A neutral gallium-on-arsenic antisite defect (site 1 of 3) in Al3Ga5P5As3 in Pm (32-atom cell) was studied in WC, where its computed gap between filled and empty levels equals 0.000 eV.